BiAgCa (P6$_{3}$/mmc, no. 194); HSE; theoretical energy gap: 0.00 eV
V$_{3}$CoO$_{8}$ (P1, no. 1); HSE; theoretical energy gap: 2.18 eV
Co3Ir (Pm-3m); HSE; theoretical energy gap: 0.00 eV
Ga$_{3}$CuLa$_{4}$ (P4/mmm, no. 123); r²SCAN; theoretical energy gap: 0.00 eV